DFT results

A S substitutional on F in ZnTiF6 in No. 148 was studied in r²SCAN with HSE06 band edges (remark: further charges may be stable), where its transition level above valence band (+3/+1) equals 2.97 eV, its transition level below conduction band (+3/+1) equals 3.57 eV, its transition level above valence band (+1/0) equals 3.46 eV, its transition level below conduction band (+1/0) equals 3.08 eV, its transition level above valence band (0/-1) equals 4.67 eV and its transition level below conduction band (0/-1) equals 1.88 eV.
Within r2SCAN meta-GGA, a dilute F substitutional on N in Mo2N in No. 141 is found to have a heat of solution at saturation of 3.12 eV and a change of volume of 4.6 Å³ per solute atom.